Simulation summary

## trigonal BiCo₂F₉ [P321, no. 150], fluorine-site oxygen (next to 1 Co), sublattice concentration 1/27
PBEsol results
remark: not the ground state
electronic density of states near the Fermi level (within about 0.4 eV): 0.582 states/eV per atom
spin polarisation near the Fermi level: -63.76 %
total spin moment per cell: 22.08 Bohr magnetons
largest atomic spin magnetic moment: 3.006 Bohr magnetons

## tetragonal TiNiSi₂ (100) [P4/nmm, no. 129], 10.7 Å thick
vdW-DF results
remark: doubtful: it includes the strain energy of another functional's geometry
surface energy γ: 1.9 J m-2

## monoclinic ordered GeS₀.₁₂₅Se₀.₈₇₅ [Pm, no. 6]
r2SCAN+rVV10 results
formation energy: -0.2 eV atom⁻¹

## orthorhombic CaY₂Au₂AgIn₃ [Imm2, no. 44]
PBEsol results
electronic density of states near the Fermi level (within about 0.4 eV): 0.443 states/eV per atom

## rhombohedral Mg₂ScNi₉ [R-3m, no. 166], magnesium-site lithium, sublattice concentration 1/6
r2SCAN results
electronic density of states near the Fermi level (within about 0.4 eV): 0.870 states/eV per atom
spin polarisation near the Fermi level: -43.07 %
total spin moment per cell: 9.918 Bohr magnetons
largest atomic spin magnetic moment: 0.468 Bohr magnetons

## orthorhombic chromium(III) oxychloride (CrOCl) [Pmmn, no. 59], sheet, layer count 2
HSE06 results
calculated bandgap energy: 3.3 eV
expt.: bulk CrOCl (Pmmn): band gap = 3.2 eV

## Au3SnSb2 [I4/mmm]
PBEsol results
lowest Γ-point phonon frequency excluding acoustic modes (imaginary reported as negative): 15.74 1/cm

## NbAu₄, (0001) film, film thickness ~12 Å, {111}-oriented with respect to the parent cubic axes, Ni in place of the outermost Au
WC results
remark: doubtful
total magnetic moment per atom: 0.2 μ_B/atom

## orthorhombic astatine (At) [Cmce, no. 64], sheet, layer count 2
HSE06+D3 results
calculated bandgap energy: 1.4 eV

## orthorhombic MgZn₂Te₃ [Cmc2₁, no. 36], neutral magnesium vacancy, 24 atoms per supercell, pure elements as reference
r2SCAN results
defect formation energy: 3.8 eV

## orthorhombic Ti₂NbSn [Cmcm, no. 63]
PBEsol results
lowest Γ-point phonon frequency excluding acoustic modes (imaginary reported as negative): 94.91 1/cm

## Al2Si2O7 [P21/c], (010) surface, 4.7 Å film
N12-SX results
calculated bandgap energy: 6.1 eV

## orthorhombic Ti₃Ge (001) [Cmcm, no. 63], 9.1 Å thick
WC results
remark: doubtful: it includes the strain energy of another functional's geometry
surface energy γ: 2.0 J m-2

## tetragonal AgAl₃ (100) [P4/nmm, no. 129], 5.7 Å thick
HSE06 results
work function: 4.2 eV

## trigonal LaGa₂Ge₂ [P-3m1, no. 164]
PBEsol results
remark: without LO-TO splitting
highest phonon wavenumber at q = 0 (without LO–TO splitting): 214 1/cm

## monoclinic La₃Cu₂Al₃ [P2₁/m, no. 11], copper-site nickel, sublattice concentration 1/8
PBEsol results
energy of substitution: -0.3 eV

## PbSnS₂, (10-10) film, film thickness ~8 Å, {211}-oriented with respect to the parent cubic axes, Sr in place of the outermost Pb
N12-SX results
IP: 3.5 eV

## triclinic CaPd₂Au₁₀ [P-1, no. 2], neutral palladium self-interstitial, 26-atom host supercell
r2SCAN results
largest atomic shift in the host crystal: 1.119 Å

## triclinic Sr₃PdGa₃ [P-1, no. 2], neutral gallium vacancy (next to 2 Ga), 28 atoms per supercell, pure elements as reference
r2SCAN results
defect formation energy: 1.1 eV

## Ba6Ga5O [R-3c], neutral Ba vacancy, 24-atom cell
r2SCAN+SOC results
remark: doubtful: the average over energy may be far from the value at the Fermi level itself, and can even change the other way
electronic density of states near the Fermi level (within about 0.4 eV): 0.425 states/eV per atom

## orthorhombic TaW₅Mo₂ [Pbam, no. 55], neutral tungsten vacancy (site 1 of 3), 32 atoms per supercell, pure elements as reference
r2SCAN results
remark: doubtful
defect formation energy: 4.2 eV

## orthorhombic BaZnIn₄ (110) [Cmcm, no. 63], 13.5 Å thick
HSE06 results
remark: doubtful: it includes the strain energy of another functional's geometry
surface energy γ: 0.5 J m-2

## rhombohedral ordered In₀.₇₅Al₀.₂₅N (11-20) [R-3m, no. 166], 6.4 Å thick
PBEsol+D3 results
remark: doubtful: it includes the strain energy of another functional's geometry
surface energy γ: 2.0 J m-2

## orthorhombic ZrRuAl [Cmcm, no. 63]
r2SCAN results
lattice constant a: 4.103 Å
cell length b: 9.331 Å
unit-cell edge length c: 5.372 Å